DFT results

Compound, Symmetry, System, Method, Remark, Result, observed
LaNiRhGa₂(001) surface, P4/nmm, ISPIN = 1, r2SCAN, -, surface energy γ 1.2 J m-2, -
Lu₃TaO₇, C222₁, -, HSE06, -, calculated VBM–CBM gap 5.1 eV, -
SrNb₄O₆, P4/mmm, interstitial P atom (Pᵢ), r2SCAN, with one O atom pushed out of its site, binding energy (BE) of one additional P atom -2.17 eV; lattice volume expansion due to a single phosphorus interstitial 19.6 Å³, -
Y₅PS₄, I4/m, -, r2SCAN+rVV10, -, heat of formation -2.3 eV per atom, -
ZnInGaO₄, Cmcm, -, HSE06, -, calculated VBM–CBM gap 2.7 eV, ZnInGaO4 (phase not stated): band gap = 3.4 eV
MgTa₂N₄, Cmcm, interstitial Al atom (Alᵢ), a hydrogen-like model (on r2SCAN's band mass), a hydrogen-like estimate, donor ionisation energy (E_C − E_D) 0.00 eV; distance of the deepest charge transition level from the closer band edge 0.01 eV, -
RaErAuTe3, Cmcm, -, r2SCAN+rVV10, -, atomic volume 32 Å³ per atom, -
ordered Cd₀.₅Zn₀.₅Te₀.₇₅Se₀.₂₅, C2, -, r2SCAN+rVV10, -, heat of formation -0.6 eV per atom, -